crystal; space group; system; functional; energy relative to the unstrained cell [meV/atom]; mean in-plane stress, positive in tension [GPa]
Ge3Sn2SeTe4; Imm2; +3% biaxial strain in the (001) plane, other dimensions held; PBEsol; 17.06; 3.224